Simulation summary

## RuIrAu2 (I-4m2)
LDA results
elastic stiffness c13: 233.3 GPa
elastic stiffness c33: 358.7 GPa
elastic stiffness c44: 78.44 GPa
Poisson's ratio ν_H in the Hill approximation: 0.386
v_L (polycrystal): 4.359 km s⁻¹
isotropic aggregate V_S: 1.876 km s⁻¹

## TiMoRh3Co3 (P-4m2)
r2SCAN results
density: 10.32 g/cm3
average nearest-neighbour interatomic distance: 2.596 Å
a-axis lattice constant: 3.703 Å
c: 7.382 Å
average Rh-site bond length (12 nearest neighbors): 2.620 Å

## Ga2AlP3 (I-4m2), at a pressure of 3 GPa
PBEsol results
lowest zone-center optical phonon frequency (negative if imaginary): 90.57 cm⁻¹
lattice thermal conductivity (κ_xx + κ_yy + κ_zz)/3 at 300 K: 48.38 W m-1 K-1
phonon thermal conductivity κ_ph in the plane normal to c at 300 K: 51.57 W m-1 K-1
mean κ_lat of the monoisotopic crystal at T = 300 K: 49.66 W m-1 K-1

## YBrCl2 (P1)
rVV10 results
remark: doubtful: it relaxed to a cell whose proportions differ from the given one's by over 8%; without LO-TO splitting
highest Γ-point phonon frequency: 261 cm⁻¹

## La6AsP3Se2 (C2), (100) plane strained biaxially by +2.4%, remaining dimensions unchanged
HSE06 results
calculated electronic band gap: 0.00 eV

## Sn4SiGe3 (Pmm2), +6.75% shear strain between [001] and [100]
PBEsol results
electronic density of states near the Fermi level (within about 0.2 eV): 0.136 states/eV per atom
strain energy per atom: 13.30 meV/atom
shear component of the stress tensor: 2.220 GPa

## ordered BeHg2Te0.5Se2.5 (Cm), -3% equibiaxial strain in (001)
r2SCAN results
remark: without LO-TO splitting
highest Γ-point phonon frequency: 519 cm⁻¹

## GaGe3C3N (Pm)
PBEsol results
average volume per atom: 11.8 Å^3/atom

## SnSeTe (C2/m), with the lattice vectors of PtSeTe
PBEsol+SOC results
electronic density of states near the Fermi level (within about 0.2 eV): 0.326 states/eV per atom

## TaNbW6 (Cmmm)
r2SCAN+SOC results
calculated electronic band gap: 0.00 eV

## Ti2PdPtZn2In2 (P-4m2)
MS-PBEl results
formation energy per atom: -0.44 eV/atom

## BaAgGa (P4/nmm)
PBEsol results
incompressibility: 26 GPa